DFT results

Task: estimate the PBE+D3(BJ) result for a sheet of Fe2STe (space group P21/m) (1 layer) (remark: doubtful).
Answer: cleaving energy 0.52 J/m^2

Q: What does PBE+D3(BJ) give for rhombohedral I2 La2 Te1 (space group R-3m)?
A: The ΔHf is -1.70 eV per atom.

Q: What does PBE give for Si_B (site 2 of 2) in trigonal Al2 As3 B1 (space group P3m1) (1 in 6) (remark: doubtful: it includes the strain energy of another functional's geometry)?
A: The substitution energy E_sub is -0.93 eV.

Task: estimate the PBEsol result for the (110) surface of thortveitite (Sc2Si2O7) (space group C2/m) (15.2 Å film).
Answer: conduction band minimum below the vacuum level 3.14 eV

Q: What does PBE give for trigonal Mg1 S1 Se1 Zn1 (space group P3m1)?
A: The lattice constant a is 4.038 angstrom and the c-axis length is 26.48 angstrom.

Task: estimate the r2SCAN result for Sb substituting for Si in WGeSi (space group I4mm) (1 in 9).
Answer: N(E) within ~0.4 eV of EF 0.186 states/eV per atom

Task: estimate the r2SCAN+D3(BJ) result for an atomically thin sheet of rhombohedral Ag1 As1 Bi1 Cl1 (space group R3m) (1 layer) (remark: doubtful).
Answer: conduction band minimum below the vacuum level 3.48 eV

Task: estimate the PBE+D3(BJ) result for hexagonal Br1 Cl3 Mg2(11-20) (space group P-6m2) (4.3 Å film) (remark: doubtful: it includes the strain energy of another functional's geometry).
Answer: surface energy σ 0.14 J/m^2

Q: What does PBEsol give for zircon-type YVO4?
A: The ΔHf is -3.13 eV per atom.

Task: estimate the PBE result for the (0001) surface of CrSi2 (space group P6422) (8.5 Å film) (remark: doubtful).
Answer: average distance from each atom to its closest neighbor 2.398 angstrom, slab thickness between the outermost nuclei 6.462 angstrom and minimum atomic pair distance r_min 2.338 angstrom

Task: estimate the SevenNet-l3i5 (machine-learned potential) result for orthorhombic Cl1 F1 O1 Pb2 (space group Cmme).
Answer: ΔHf -1.61 eV per atom

Task: estimate the PBEsol result for trigonal Cr1 N3 Nb1 W1 (space group P3m1).
Answer: lattice constant a 2.818 angstrom and c-axis length 16.58 angstrom

Q: What does MACE-MPA-0 (machine-learned potential) give for ZnAl2Se4 (space group I-4)?
A: The ΔHf is -0.85 eV per atom.

Task: estimate the LDA result for a neutral In vacancy in Y3ScIn2N6 (space group Pmmm) (24-atom cell) (remark: doubtful: the moment doesn't fit the electron count, so bands are partly filled on this k-mesh).
Answer: calculated largest eigenvalue gap in the neighborhood of the Fermi level 0.988 eV and calculated gap between the highest occupied and lowest unoccupied levels 0.000 eV

Task: estimate the LDA result for an atomically thin sheet of monoclinic Hf2 S2 Se4 Zr1 (space group Cm) (1 layer).
Answer: conduction band minimum below the vacuum level 5.38 eV

Q: What does PBE give for a (100)-oriented film of O2 Si1 (about 8 Å thick)?
A: The valence band maximum below the vacuum level is 7.99 eV.